DFT results

DFT-HSE06 run on As dangling bond (backed by two Ga) with added OH near the interface of Al2O3 on As-terminated GaAs(001), 0.7 Å into the GaAs from interface 1, the upper As-terminated (001) face of GaAs against Al2O3 (remark: one site in one model; the site was built around H, so may be tight; a lower structure may be missing; the passivant doesn't stay bonded at the defect; the defect moves or rebonds away from this site; not checked against measurements) finished: binding energy (positive if bound) relative to a free OH radical, charge 0 before and after = 4.30 eV, ΔEb (positive if bound) relative to a free OH radical for EF = E_VBM(GaAs) = 3.25 eV, energy released on binding a free OH radical, Fermi level at the middle of the GaAs band gap = 3.87 eV, OH removal energy to a free OH radical with EF at the GaAs conduction-band minimum = 3.72 eV
DFT-r2SCAN run on regular Si-Si bond with added OH near the interface of SiO2 on Si(001) (model 2), 1.9 Å into the Si from interface 1 (remark: one site in one model; a lower structure may be missing; not checked against measurements) finished: binding energy (positive if bound) relative to a free OH radical, charge +1 before and after = 5.79 eV, OH dissociation energy to the free OH radical, Fermi level at the valence-band edge of silicon = 4.23 eV, OH binding energy vs. the free radical, positive when bound, EF at Si mid-gap = 3.85 eV, energy to remove the bound OH as a free radical, with EF at the CBM of Si = 3.47 eV
DFT-r2SCAN run on Si dangling bond (backed by one Ge, one O and one Si) with added OH near the interface of HfO2/SiO2 on Si0.5Ge0.5(001) strained to Si, 0.4 Å into the Si0.5Ge0.5 from interface 4, the lower (001) face of Si0.5Ge0.5 against SiO2 (remark: one site in one model; the site was built around H, so may be tight; a lower structure may be missing; not checked against measurements) finished: binding energy (positive if bound) relative to a free OH radical, charge 0 before and after = 5.26 eV, ΔEb (positive if bound) relative to a free OH radical for EF = E_VBM(Si₀.₅Ge₀.₅) = 5.26 eV, energy released on binding a free OH radical, Fermi level at the middle of the Si₀.₅Ge₀.₅ band gap = 5.26 eV, OH removal energy to a free OH radical with EF at the Si₀.₅Ge₀.₅ conduction-band minimum = 5.14 eV
DFT-HSE06 run on Si3≡C• + OH near the polar-face SiO₂/4H-SiC interface, 0.9 Å into the 4H-SiC from interface 2, the C face, (000-1), of 4H-SiC against SiO2 (remark: one site in one model; the site was built around H, so may be tight; a lower structure may be missing; its depth differs with its charge; not checked against measurements) finished: binding energy (positive if bound) relative to a free OH radical, charge 0 before and after = 2.67 eV, binding energy (positive if bound) relative to a free OH radical (Fermi level at the VBM of 4H-SiC) = 2.67 eV, binding energy (positive if bound) relative to a free OH radical (Fermi level at mid-gap of 4H-SiC) = 2.67 eV, binding energy (positive if bound) relative to a free OH radical (Fermi level at the CBM of 4H-SiC) = 1.39 eV